{"formula": "Si(001) 2×1 surface without co-adsorbates", "case": "reaction CH3* + H* → CH4(g) (recombinative desorption) at the two atoms of one dimer (Ge-CH3 and Ge-H), 2.36 nm² cell", "xc": "transition-state theory on HSE06-D3(BJ)//r²SCAN+rVV10", "remark": "r2SCAN+rVV10 missed its lab check on barriers; a higher saddle may lie on the way; other bonds change too; the surface rearranged as it relaxed", "common logarithm of the reaction rate constant over the barrier (s⁻¹) at T = 400 °C": -2.8, "common logarithm of the reaction rate constant over the barrier (s⁻¹) at T = 600 °C": 1.0, "common logarithm of the reaction rate constant over the barrier (s⁻¹) at T = 800 °C": 3.4, "common logarithm of the reaction rate constant over the barrier (s⁻¹) at T = 1000 °C": 5.0}
{"formula": "otherwise hydrogen-covered germanium (001)-(2×1) surface", "case": "reaction SiH3* → SiH* + H2(g) (elimination from an adsorbed fragment; the group's H leaves with one of its own H atoms) at the two atoms of one dimer (Ge-SiH3 and Ge-H), 2.56 nm² cell", "xc": "transition-state theory on rev-vdW-DF2//r²SCAN+rVV10", "remark": "not checked against measurements", "common logarithm of the reaction rate constant over the barrier (s⁻¹) at T = 300 °C": -3.9, "common logarithm of the reaction rate constant over the barrier (s⁻¹) at T = 400 °C": -1.3, "common logarithm of the reaction rate constant over the barrier (s⁻¹) at T = 500 °C": 0.6}